{"compound": "HCOO/Ru(0001)", "system": "1.02 nm² cell", "method": "rev-vdW-DF2", "work function at an adsorbate density of 6.9 nm⁻² [eV]": 3.77, "Δq_Bader per adsorbate (mean, negative for electron gain) at 6.9 nm⁻² [e]": -0.54, "work function at an adsorbate density of 7.9 nm⁻² [eV]": 3.67, "Δq_Bader per adsorbate (mean, negative for electron gain) at 7.9 nm⁻² [e]": -0.53, "work function at an adsorbate density of 8.8 nm⁻² [eV]": 5.14, "Δq_Bader per adsorbate (mean, negative for electron gain) at 8.8 nm⁻² [e]": -0.51}